Ni$_{2}$Si (Pnma, no. 62) was studied in r2SCAN meta-GGA, where its Ni-3d N(E$_{F}$) per eV per Ni atom equals 0.50 and its Si-3p N(E$_{F}$) per eV per Si atom equals 0.30.
Pd$_{8}$InGe$_{2}$ (C2/m, no. 12) was studied in r2SCAN meta-GGA, where its Pd-4d N(E$_{F}$) per eV per Pd atom equals 0.24, its In-5s N(E$_{F}$) per eV per In atom equals 0.079, its In-5p N(E$_{F}$) per eV per In atom equals 0.40, its Ge-4s N(E$_{F}$) per eV per Ge atom equals 0.072 and its Ge-4p N(E$_{F}$) per eV per Ge atom equals 0.44.
SrCo$_{2}$Zn$_{9}$ (I4$_{1}$/amd, no. 141) was studied in r2SCAN meta-GGA, where its Sr-4d N(E$_{F}$) per eV per Sr atom equals 0.60, its Co-3d N(E$_{F}$) per eV per Co atom equals 1.03 and its Zn-3d N(E$_{F}$) per eV per Zn atom equals 0.010.
La$_{6}$P$_{3}$Se$_{2}$S (C2/m, no. 12) was studied in r2SCAN+rVV10, where its La-5d N(E$_{F}$) per eV per La atom equals 0.60, its La-4f N(E$_{F}$) per eV per La atom equals 0.097, its P-3p N(E$_{F}$) per eV per P atom equals 0.064, its Se-4p N(E$_{F}$) per eV per Se atom equals 0.064 and its S-3p N(E$_{F}$) per eV per S atom equals 0.058.
Within r2SCAN meta-GGA, Ca2Pd5InAl2 (P4/mbm) is found to have a Ca-3d N(E$_{F}$) per eV per Ca atom of 0.24, a Pd-4d N(E$_{F}$) per eV per Pd atom of 0.16, an In-5s N(E$_{F}$) per eV per In atom of 0.072, an In-5p N(E$_{F}$) per eV per In atom of 0.31 and an Al-3p N(E$_{F}$) per eV per Al atom of 0.42.
Within r2SCAN+rVV10, La$_{6}$SbAs$_{3}$Se$_{2}$ (C2/m, no. 12) is found to have a Se-4p N(E$_{F}$) per eV per Se atom of 0.045.
Within r2SCAN+rVV10, Sn6As2TeS3 (C2/m) is found to have a Sn-5s N(E$_{F}$) per eV per Sn atom of 0.18, a Sn-5p N(E$_{F}$) per eV per Sn atom of 0.18, an As-4s N(E$_{F}$) per eV per As atom of 0.028, an As-4p N(E$_{F}$) per eV per As atom of 0.42, a Te-5s N(E$_{F}$) per eV per Te atom of 0.020 and a Te-5p N(E$_{F}$) per eV per Te atom of 0.27.
MoRh2Pt4 (C2/m) was studied in r2SCAN meta-GGA, where its Mo-4d N(E$_{F}$) per eV per Mo atom equals 0.67, its Rh-4d N(E$_{F}$) per eV per Rh atom equals 0.92 and its Pt-5d N(E$_{F}$) per eV per Pt atom equals 0.72.
Ti$_{2}$VCo (P4/mmm, no. 123) was studied in r2SCAN meta-GGA, where its Ti-3d N(E$_{F}$) per eV per Ti atom equals 0.96, its V-3d N(E$_{F}$) per eV per V atom equals 0.80 and its Co-3d N(E$_{F}$) per eV per Co atom equals 0.31.
Within r2SCAN+U, YCdCr2O8 (I-4m2) is found to have an Y-4d N(E$_{F}$) per eV per Y atom of 0.027, a Cd-4d N(E$_{F}$) per eV per Cd atom of 0.001, a Cr-3d N(E$_{F}$) per eV per Cr atom of 0.20 and an O-2p N(E$_{F}$) per eV per O atom of 0.041.
Within r2SCAN meta-GGA, YAsS (P4/nmm, no. 129) is found to have an Y-4d N(E$_{F}$) per eV per Y atom of 0.020, an As-4s N(E$_{F}$) per eV per As atom of 0.027, an As-4p N(E$_{F}$) per eV per As atom of 0.14 and a S-3p N(E$_{F}$) per eV per S atom of 0.008.
BiNi2Te2 (P63/mmc) was studied in r2SCAN+rVV10, where its Bi-6s N(E$_{F}$) per eV per Bi atom equals 0.058, its Bi-6p N(E$_{F}$) per eV per Bi atom equals 0.17, its Ni-3d N(E$_{F}$) per eV per Ni atom equals 0.59, its Te-5s N(E$_{F}$) per eV per Te atom equals 0.014 and its Te-5p N(E$_{F}$) per eV per Te atom equals 0.59.